Computed values

Task: estimate the RPBE//r2SCAN+rVV10 result for the etch step (*Ge)2(*GeH)GeH + HBr(g) → (*Ge)(*GeH)GeHBr + *GeH (HBr breaking the Ge-Ge back bond) on Ge(100)-(2×1):H with one H per dimer atom (simulation cell of 1.28 nm²) (remark: not checked against measurements).
Answer: adsorption energy before reaction (negative if bound) 0.15 eV and reaction energy (from the separated reactants to the product) 0.40 eV